First-principles data

Cs<sub>2</sub>NiAs<sub>2</sub> (P4/mmm, No. 123) by r²SCAN -> formation energy from the elements -0.43 eV per atom
YbMnSb<sub>2</sub> (P4/nmm, No. 129) by r²SCAN -> mean atomic volume 24.8 A^3/atom
Ca2ZrBe4Si2 (P-3m1), no spin by r²SCAN -> mean atomic volume 17.2 A^3/atom
KCo<sub>2</sub>P<sub>2</sub> (I4/mmm, No. 139), wavelength: 633, thickness: 10 by r2SCAN, for the best-conducting or the mean polarisation -> energy of the lowest-lying plasmon mode for the most conducting or the mean polarization 14.94 eV
Mn<sub>2</sub>Ni<sub>4</sub>RhCu (I4/mmm, No. 139) by GGA-PBE -> net magnetic moment μ 1.00 μB/atom
Rb<sub>3</sub>P<sub>7</sub> (trirubidium heptaphosphide) (P4<sub>1</sub>, No. 76) by HSE -> mean atomic volume 32.2 A^3/atom
Mg<sub>8</sub>Zr<sub>2</sub>As<sub>3</sub>Se<sub>7</sub> (R3m, No. 160), spin-unpolarized by r2SCAN+rVV10 -> calculated energy gap 0.00 eV
Th<sub>2</sub>VN<sub>3</sub> (Immm, No. 71) by r²SCAN -> largest atom-resolved magnetic moment 1.25 μ_B, saturation magnetic polarisation J<sub>s</sub> 0.00 T, Fermi-level spin polarization magnitude 0.0 %, min(E<sub>non</sub>-FM) − E<sub>FM</sub> -84 meV per magnetic atom